DFT results

Task: estimate the LDA result for a Ga-on-Si substitution (Ga_{Si}) in La2Si3O9 (space group No. 176) (1 in every 6 substituted) (remark: doubtful).
Answer: total spin magnetic moment of the cell 0.389 μ_B and largest on-site spin moment 0.064 μ_B

Q: What does optB86b-vdW give for a C-on-N substitution (C_{N}) (site 2 of 4) in GeSi2N4 (space group No. 11) (12.5% C doping)?
A: The total spin magnetic moment of the cell is 1 μ_B and the largest on-site spin moment is 0.345 μ_B.

Task: estimate the revPBE result for an O-on-F substitution (O_{F}) (site 2 of 4) in Mg3NiF8 (space group No. 10) (12.5% O doping).
Answer: total spin magnetic moment of the cell 3 μ_B and largest on-site spin moment 1.724 μ_B

Q: What does PBE give for S substituting for Cl (site 2 of 2) in Li4Cl3Br (space group Cmmm) (1 in 12)?
A: The total spin magnetic moment of the cell is 1 μ_B and the largest on-site spin moment is 0.381 μ_B.

Task: estimate the revPBE result for neutral interstitial Ta (Ta_{i}) in M'-yttrium tantalate (24-atom supercell).
Answer: total spin magnetic moment of the cell 1 μ_B and largest on-site spin moment 0.346 μ_B

Q: What does PBEsol give for Na substituting for Mg in K2NiF4-type Rb2MgF4 (space group I4/mmm) (1 in 5)?
A: The total spin magnetic moment of the cell is 1 μ_B and the largest on-site spin moment is 0.119 μ_B.

Q: What does revPBE+D3(BJ) give for a neutral Sn-site vacancy (V_{Sn}) in cubic barium stannate (40-atom supercell) (remark: doubtful: the moment doesn't fit the electron count, so bands are partly filled on this k-mesh)?
A: The total spin magnetic moment of the cell is 3.333 μ_B and the largest on-site spin moment is 0.375 μ_B.

Q: What does r²SCAN give for Ge substituting for Ga in GaAl3O6 (space group R3) (1 in 4)?
A: The total spin magnetic moment of the cell is 1 μ_B and the largest on-site spin moment is 0.359 μ_B.